Calculated properties

| compound | space group | case | method | remark | result |
|---|---|---|---|---|---|
| Sc4Rh2AuCu | R-3m | Co substituting for Cu, 1 in 4 | HSE06 | - | near-Fermi-level density of states (DOS, window half-width ≈ 0.4 eV) 0.463 states/eV per atom |
| La2RuSi | R3m | (11-20) surface, t_film = 10.4 Å | r2SCAN | - | near-Fermi-level density of states (DOS, window half-width ≈ 0.2 eV) 0.886 states/eV per atom |
| Ca3AuSn3Ge2 | P-62m | (10-10) surface, t_film = 13.0 Å | PET-OMAD-S (machine-learned potential) | - | surface energy per unit area 0.58 J/m² |
| Y2Ni4AlGe3 | P-4m2 | - | HSE06 | - | average volume per atom 15.8 Å^3/atom |
| RuGeSi | P4/nmm | (001) surface, 10.7 Å film | PET-OMAD-S (machine-learned potential) | - | surface energy per unit area 1.14 J/m² |
| Cd2Zn3STe4 | R3m | - | Stillinger-Weber (force field) | - | frequency of the lowest Γ-point optical mode (negative values denote imaginary frequencies) 32.80 cm^-1 |
| NbRuNiAl | F-43m | (110) surface, 4.3 Å film | r2SCAN | - | near-Fermi-level density of states (DOS, window half-width ≈ 0.2 eV) 0.943 states/eV per atom |
| Ti3Mo2 | R-3m | - | WC | - | near-Fermi-level density of states (DOS, window half-width ≈ 0.2 eV) 1.277 states/eV per atom |
| Sr2Bi2O2Se3 | C2/m | (010) surface, t_film = 8.1 Å | HSE12 | - | calculated electronic band gap 2.54 eV |
| Pd13Tl9 | P-3m1 | neutral vacant thallium site (site 2 of 3), supercell size: 44 atoms, chemical potential limit: Tl-rich | HSE06 | doubtful: it includes the strain energy of another functional's geometry | ΔE_f 1.99 eV |
| V2CdBr6 | C2/m | 2D sheet, 1L | HSE06+D3 | not the ground state | largest local magnetic moment (spin contribution) 2.690 μ_B |
| Cu4MnSe4 | I-42m | - | PET-OMat-S (machine-learned potential) | - | formation energy -0.23 eV/atom |